First-principles data

m-hafnia, Sr at the Hf position, total spin moment of 0 μB in the 0 charge state and 1 μB in the -1 charge state, with a metastable structure in the -1 charge state; DD-r2SCAN (remark: one charge is never the lowest (negative U)); acceptor ionization energy (−1/0) 1.97 eV; (−1/0) CTL below the CBM 4.61 eV